{"compound": "freestanding Hf0.5Zr0.5O2 membrane with (010) faces and 6 cation layers, derived from the monoclinic P21/c polymorph", "system": "alternating Hf and Zr planes, 2×1 supercell, clean surfaces", "method": "r²SCAN+rVV10", "remark": "not checked against measurements", "ECN of cation layer 1 from each surface, averaged over the two sides": 5.25, "ECN of cation layer 2 from each surface, averaged over the two sides": 6.5, "ECN of cation layer 3 from each surface, averaged over the two sides": 6.55}